Calculations on AgAuTe2 (space group P3m1) with OFR2 yield a density of states within about 0.2 eV of the Fermi level of 0.705 states/eV per atom and a mean Fermi velocity of 5.437 10⁵ m/s. Calculations on Zr3SSe3Te2 (space group P3m1) with BEEF-vdW yield a formation energy of -1.2 eV per atom. With GGA-PBEsol, we obtain for Hf2V3Pt (space group R-3m, rhombohedral) a density of states within about 0.2 eV of the Fermi level of 0.814 states/eV per atom, a shear modulus (Hill average) of 82.00 GPa, a Young's modulus (Hill average) of 215.3 GPa, an elastic constant C11 of 282.0 GPa, an elastic constant C12 of 134.9 GPa and an elastic constant C13 of 141.4 GPa. Calculations on MgCd3Te4 (space group R3m, rhombohedral) with DFT-LDA yield a calculated band gap of 0.7 eV.